cubic Sr$_{2}$AlFeO$_{6}$ in No. 225
functional: DFT-PBEsol
remark: not the ground state; doubtful: the cell and its end members may not have kept one structure
energy of mixing from SrFeO3 and SrAlO3 in the Pm-3m structure: -52.38 meV/atom